We ran GGA-PBEsol on Ag1 Ba1 P1 S4 (I-4, #82) (remark: doubtful: it relaxed to a cell whose proportions differ from the given one's by over 8%; without LO-TO splitting) and found that its ω$_{max}$(Γ) is 527 cm⁻¹.
When Co2 Fe3 Mn1 Ni2 (Amm2, #38) is calculated with MEAM (force field) (remark: without LO-TO splitting), the ω$_{max}$(Γ) is 280 cm⁻¹.
We ran HSE on Ga1 Pt9 Sc2 (P4/mmm, #123) (remark: without LO-TO splitting) and found that its ω$_{max}$(Γ) is 257 cm⁻¹.
When Cu2 Fe1 Pd8 (C2/m, #12) is calculated with MACE-MPA-0 (machine-learned potential) (remark: without LO-TO splitting), the ω$_{max}$(Γ) is 196 cm⁻¹.